Computed values

crystal & symmetry & case & functional & remark & result \\
\hline
cubic ordered AlSb0.125As0.875 & #216 & titanium in an interstitial position, alloy with an ordered atomic arrangement & DD-RSH-CAM & a lower state may be missing; less sure for a partly filled d or f shell; this method missed its lab check & (2+/1+) double donor level above the valence band 0.78 eV; (2+/1+) double donor level below the conduction band 1.00 eV \\
diamond cubic Si & Fd-3m & Be on Si's site, charge -1, spin 1/2, about Cs symmetry, nucleus: Si with 4 Si at 2.36 to 2.37 Å, 2.36 Å from the atom with the most spin, mean of 2 alike & HSE06 & probably depends on the cell's size; the isotropic part lacks core polarization & isotropic HFCC of ²⁹Si -0.04 MHz; ²⁹Si anisotropic hyperfine parameter b (with A∥ = a + 2b) -3.04 MHz \\
hexagonal Ru & #194 & solute W on the (0001) surface, unreconstructed, B-type step (close-packed, triangular microfacet) on the vicinal (01-19) surface, mean terrace width 10.5 Å, alternating A and B steps, one W per 8.1 Å of step edge, relative to W substituting for a surface-layer Ru atom at the terrace centre & PBEsol & not checked against measurements & relative energy of the solute on a step-edge Ru lattice site 0.17 eV; site energy of the solute embedded in the lower terrace in place of a top-layer ruthenium atom at the step foot -0.28 eV; site energy of the solute adsorbed at the step, with a bulk reservoir for the extra ruthenium atom 0.96 eV; site energy as a terrace adatom (extra Ru atom referenced to the bulk) 1.96 eV \\
the aqueous cleavage of the In-As bond of In(OH)2(H2O)-AsH2 (a cluster model of InAs) by acid hydrolysis with H3O⁺ & - & 2 further explicit waters, etchant at 1 mol/L, hydrolysis & ωB97M-V/SMD//B3LYP-D4 & this method missed its lab check; the metal has fewer neighbors than in many solids, so may react far more easily than its film; the metal may hold too few waters; ωB97M-V's barriers on metals are below measured ones & activation free energy at 25 °C (largest rise from the reactants or any earlier minimum) 104.5 kJ/mol; per-bond log10 TST rate (rate in s⁻¹) for 1 M etchant at T = 25 °C -5.5 \\
splitting of Mo(C6H6)(CO)3* into Mo(C6H6)(CO)2* and CO* on the (110) face of molybdenum with preadsorbed hydrogen at 11.4 × 10¹⁴ cm⁻² & - & periodic surface cell of 1.75 square nanometres & RPBE//rev-vdW-DF2 & the barrier may be too high, as the path starts above the reactants' lowest state; only an estimate, as no saddle converged & activation energy (E_a) relative to the adsorbed reactant state 0.87 eV; TS energy vs. gas-phase reactant -0.89 eV; transition-state energy relative to that on the clean surface, both referenced to the gas phase 1.24 eV \\
cubic GaAs & #216 & interstitial Zn at the Ga core of the Frank partial of vacancy type, b = 1/3⟨111⟩, ξ = ⟨110⟩, SF plane (111), best core geometry from the search, supercell length 16.0 Å per defect along the line & r²SCAN & this method missed its lab check in Si & binding energy to the dislocation (positive = attractive) at a Fermi level 0.09 eV above the VBM 0.75 eV; binding energy to the dislocation (positive = attractive) at a Fermi level 0.85 eV above the VBM 1.62 eV \\
(0001)-oriented β-Si3N4 with 6.0 NH2 and 6.0 NH surface species per nm² & - & band of the symmetric N-H stretch of weakly hydrogen-bonded NH2 bonded to Si (one mode per cell) at the reacting site before the step N-HfCl(NH2)2* + NH3 → N-Hf(NH2)3* + HCl (earlier: HfCl4 binds at N-H and loses Cl as HCl, then NH3 replaces the grafted group's Cl with NH2, releasing HCl (twice)), slab model with a cell area of 1.5 nm² & PBEsol & - & avg. bond length (stretching bonds) 1.022 Å \\
an antiparallel bilayer of H-WTe2 on SnS2 in AbC CbC stacking & - & sites lettered from the bottom, anions in capitals, strained to a common lattice & HSE06-D3(BJ) on r2SCAN+rVV10 geometries & not checked against measurements; rough, as the gap is nearly or fully closed; sensitive to the layer spacing, which this method didn't relax & energy relative to AbC AcA stacking 154.25 meV per unit cell \\
dissociation of adsorbed CH3N(C)CH2CNC into adsorbed CH3N(C)CHCNC and H on Co(0001) & - & - & RPBE//rev-vdW-DF2 & not checked against measurements & reaction energy E_rxn, non-interacting separate adsorbates -0.20 eV \\
the reaction Ni(CH2CHCH2)(Cp)* → Ni(CH2CHCH2)* + (Cp)* on Ni/Si-terminated NiSi(111) precovered with 7.8 Ni per nm² & - & 1.16 nm² cell & rev-vdW-DF2 & this method missed its lab check on clean surfaces' barriers; the clean surface was searched harder than the layer; only an estimate, as no saddle converged; it binds differently on the clean surface; the clean surface's value is doubtful & transition-state energy relative to that on the clean surface, both referenced to the gas phase -2.06 eV \\
monoclinic HfO2 & P21/c & Ca on Hf's site next to Si on Hf's site, charge -1, spin 1/2, about C1 symmetry, nucleus: Hf with 7 O at 1.99 to 2.27 Å, 2.24 Å from the atom with the most spin & DD-PBE0 on HSE06 geometries & this charge is never the stable one & site spin magnetisation (Voronoi-cell integration) -0.014 electrons \\
m-HfO2(001) between two Ti3AlC(001) contacts & - & Ti vacancy (4.1 Å into the electrode from the electrode's outer plane; nearest its centre are C at 2.0 Å, C at 2.1 Å and Al at 2.8 Å) in a stack & PBEsol on r2SCAN geometries & atoms' shifts narrowly missed their lab check; one small model of the interface; the stack's own moments are left out & defect-induced initial-state C 1s CLS of a single atom at 2.0 Å from the centre of the defect -0.23 eV; defect-induced initial-state C 1s CLS of a single atom at 2.1 Å from the centre of the defect -0.25 eV; change in Al 2p binding energy on introducing the defect (initial-state model, 2-atom average at 2.8 Å from the defect centre) -0.10 eV; defect-induced initial-state Ti 2p binding-energy shift averaged over 2 atoms 2.8 Å from the defect center (lower-valued of 2 site types at that distance) -0.03 eV; mean initial-state Ti 2p core-electron binding energy shift (ΔCEBE) induced by the defect on 2 atoms lying 2.8 Å from its centre, the higher in value of 2 classes at that radius 0.04 eV; defect-induced initial-state Ti 2p binding-energy shift averaged over 3 atoms 2.9 Å from the defect center (lower-valued of 2 site types at that distance) -0.04 eV \\
cubic OsSi & #221 & free-standing 0.47 nm diameter [100] nanowire, 4 atoms per unit cell, composition Os2Si2 & r²SCAN & magnetic here, unlike the bulk, perhaps spuriously; another spin state competes & Fermi-level DOS per atom 0.596 states/(eV atom) \\
amorphous InGaZnO_x (In/Ga/Zn molar ratio 1/4/1) & - & O atom (neighbours Ga at 1.86 Å (which has 5 O), Ga at 1.89 Å (5 O), In at 2.11 Å (5 O)), non-defective cell, melt-quench realization 7 & LAK ΔSCF on r2SCAN geometries & not checked against measurements; a learned potential made the glass & O 1s XPS binding energy shift vs. the mean over O atoms in the defect-free film -0.28 eV \\
InGaZnO4 (amorphous) & - & Ga atom (neighbours O at 1.88, 1.88, 1.92 and 2.03 Å; H at 1.69 Å; nearest metal Ga at 3.01 Å; 1.69 Å from the defect) at an O vacancy holding one H (charge -1; as H on metal; the missing O was bonded to 1 In, 1 Ga and 1 Zn; nearest metals Ga at 1.7 Å, Zn at 1.7 Å, In at 2.4 Å, Ga at 2.6 Å and In at 2.9 Å) & LAK ΔSCF on r2SCAN geometries & not checked against measurements; a learned potential made the glass; it may ionize in a larger cell; metals trap two of the electrons, and in HSE06 such forms are almost never as stable as charge +1; without the cell's charged background, about 0.2 eV higher per unit of positive charge & Ga 2p XPS binding energy shift vs. the mean over Ga atoms in the defect-free film -0.37 eV \\
O vacancy near the amorphous ZrO2/amorphous Al2O3 interface & - & within a-ZrO2, 2.0 Å beyond interface 1, first shell of 3 Zr & HSE06 & one site in one model; the glass itself may hold the carrier; not converged with the cell's size; this method missed its lab check & (0/-1) charge transition level above the a-ZrO2 VBM 4.59 eV; E_CBM(a-ZrO2) − ε(0/-1) 0.48 eV; (0/-1) charge transition level above the a-Al2O3 VBM 4.63 eV; E_CBM(a-Al2O3) − ε(0/-1) 0.81 eV \\
an In vacancy near the interface of Al2O3 on In-terminated InP(001) & - & 0.2 Å into the InP from interface 1, the upper cation-terminated (001) face of InP against Al2O3, at a site bonded to 3 O + 2 P & TASK & one site in one model; one charge is only metastable; includes a wider rearrangement of the stack; not converged with the cell's size; a charge may be bound only by the small cell; the same calculation in HSE06 missed its lab check & defect transition level (-1/-2) above E_V of InP -0.58 eV \\
HfZrO4 & Pc & Au on Hf's site, net spin 1 μB at charge -4 and 0 μB at charge -5, in a metastable form at charge -4 & HSE06 & one charge is never the lowest (negative U); it has rearranged away from the named sites; an unsure charge correction; the host also self-traps holes; such barriers missed their lab check, and real ones can be far lower & classical barrier to hole trapping by the defect in charge state -5, from configuration-coordinate curves 2.20 eV; E_b (Marcus), hole capture, q = -5 1.58 eV \\
CH adsorbed on CsCl-type RuSi(110), Ru/Si termination, Si precoverage 14.4 nm⁻² & - & periodic surface cell of 0.97 square nanometres & rev-vdW-DF2 & this method missed its lab check on clean surfaces; the surface itself rearranges; an adsorbed state may be short-lived & formation energy w.r.t. CH4(g) + H2(g) 0.51 eV; change in E_ads with respect to the pristine surface (positive = less strongly bound) -1.04 eV \\
a Si dangling bond (backed by two Si and one Ge) with added OH near the interface of SiO2 on Si0.5Ge0.5(001) strained to Si & - & 0.8 Å into the Si0.5Ge0.5 from interface 2 & HISS & one site in one model; the site was built around H, so may be tight; a lower structure may be missing; its depth differs with its charge; not checked against measurements & energy of the passivation reaction with O2 and H2 molecules as atom reservoirs, Fermi level at the mid-gap of Si0.5Ge0.5, exothermic < 0 -4.30 eV; energy of passivation by H2O with release of 1/2 H2 (exothermic if negative), Fermi level at mid-gap of Si0.5Ge0.5 -1.54 eV \\
single interstitial Na atom in a-Y2O3 & - & charge state q = +1, arithmetic mean over cells & DD-PBE0 on r2SCAN geometries & not checked against measurements; a learned potential made the glass; a lower path may be missing & ΔE‡ for 10 Å migration from the lowest-energy site 3.32 eV \\
N-incorporated SiO2 on the polar surfaces of 4H-SiC & - & Si atom (bonded to 3 O at 1.65 to 1.69 Å and 1 Si at 2.56 Å; 1.4 Å from the defect's centre; 5.6 Å into the amorphous SiO2 from the interface at the Si face (0001) of 4H-SiC) at an O vacancy (charge 0; 5.4 Å into the amorphous SiO2 from the interface at the C face (000-1) of 4H-SiC) in a stack & HSE06 ΔSCF & atoms' shifts narrowly missed their lab check; one small model of the interface; the frozen core made Si's shifts 12% too large in test molecules; includes this model's interface dipole & Si 2p XPS peak shift toward higher binding energy relative to the mean line inside defect-free 4H-SiC 2.54 eV \\
amorphous InGaZnO_x (In/Ga/Zn molar ratio 1/2/1) & - & O atom (bonded to 1 In, 2 Ga and 1 Zn at 1.89 to 2.16 Å), non-defective cell, melt-quench realization 7 & LAK on r2SCAN geometries & such values missed their lab check; a learned potential made the glass & ¹⁷O C_Q 2.11 MHz \\
α-cristobalite SiO2(101) surface with 4.9 single silanol groups/nm² & - & reaction La-O-H* + ZnEt2 → La-O-ZnEt* + C2H6 (next cycle's ligand exchange; following O-H* + LaCp3 → O-La(C5H5)2* + CpH and then O-La(C5H5)2* + H2O → O-La(C5H5)(OH)* + CpH and then O-La(C5H5)(OH)* + H2O → O-La(OH)2* + CpH; the grafted La is bonded to two O and two OH of the surface), computational cell spanning 1.63 nm^2 & RPBE//r2SCAN+rVV10 & not checked against measurements; includes a rearrangement of the surface; other bonds change too; the starting surface has a lower form & E_ads before reaction (negative = bound) -0.04 eV \\
rutile TiO2 & #136 & pair made of a fluorine dopant on an oxygen site and a fluorine dopant on an oxygen site, charge +1, spin 1/2, about C1 symmetry, nucleus: Ti with 6 O at 1.86 to 2.03 Å, 2.87 Å from the atom with the most spin & r2SCAN on HSE06 geometries & hardly checked against measurements for such a metal; this charge is never the stable one; the orbital term is left out, and may be large; in a test radical the isotropic part was over 25% off the all-electron value & axial component of the ⁴⁷Ti hyperfine tensor, (A∥ − a_iso)/2 -1.57 MHz \\
amorphous In-Ga-O with In:Ga = 1:2 & - & O atom (bonded to 1 In and 2 Ga at 1.84 to 2.11 Å) (the higher in coupling of 2 such), non-defective cell, melt-quench realization 7 & r2SCAN with semicore states & such values missed their lab check; a learned potential made the glass & ¹⁷O C_Q 4.05 MHz \\
GaN & P63mc & recoiling N atom, wurtzite structure, bonded to 4 Ga, 192-atom cell at 0 K, kicked about 3° off [11-20], 38° from pointing at a bonded neighbour, on a line that passes 0.2 Å from the N atom 3.2 Å ahead, one trajectory after a recoil of 15.7 eV & PBEsol on r2SCAN geometries & not checked against measurements & trajectory's peak potential energy above that of the defect-free crystal 12.20 eV \\
amorphous In-Ga-Zn oxide (In:Ga:Zn = 2:1:1) & - & O atom (of a hydroxyl; neighbours Ga at 1.88 Å (which has 4 O), Ga at 1.92 Å (5 O); H at 0.981 Å; 0.98 Å from the defect) at interstitial H (charge +1; as a hydroxyl; nearest metals Ga at 2.4 Å, Ga at 2.6 Å, Ga at 2.8 Å, In at 3.1 Å and Zn at 3.1 Å) & r²SCAN & not checked against measurements; a learned potential made the glass; without the cell's charged background, about 0.2 eV higher per unit of positive charge; with the core hole its sign may differ & O 1s BE shift (initial state only) vs. mean O BE of the defect-free film 1.14 eV; defect-induced initial-state shift in the O 1s binding energy of the same atom 0.70 eV \\
amorphous Ga-Zn-O with Ga:Zn = 5:1 & - & O atom (bonded to 3 Ga at 1.81 to 1.96 Å), non-defective cell, melt-quench realization 6 & LAK on r2SCAN geometries & such values missed their lab check; a learned potential made the glass & ¹⁷O C_Q 4.20 MHz \\
solid Pd(C7H5O2)2 (C7H5O2 has SMILES O=c1cccccc1[O-]) & - & molecular crystal in the P21/c structure, primitive cell of 4 formula units & r2SCAN-D4//rev-vdW-DF2 & the same calculation in rev-vdW-DF2 missed its lab check on differences between like compounds & static-lattice sublimation energy 155.5 kJ/mol; latent heat of sublimation at 298 K 150.6 kJ/mol; D4 term of the sublimation energy excluding zero-point and thermal effects 83.1 kJ/mol \\
surface reaction HCOOH* → CHOH* + O* on the (111) face of iridium at an initial methylcyclopentadienyl (MeCp) coverage of 1.9 nm⁻² & - & periodic surface cell of 1.61 square nanometres & r2SCAN+rVV10//rev-vdW-DF2 & not checked against measurements & reaction energy E_rxn, non-interacting separate adsorbates 0.10 eV \\
amorphous In-Zn-O with In:Zn = 5:1 & - & O atom (bonded to 4 In; 2.74 Å from the defect) at interstitial H (charge +1; as a hydroxyl; nearest metals Zn at 2.5 Å, Zn at 2.5 Å, In at 2.7 Å, In at 2.7 Å and In at 2.8 Å) & r²SCAN & such values missed their lab check; a learned potential made the glass & ¹⁷O C_Q -1.20 MHz; EFG asymmetry parameter η 0.84 \\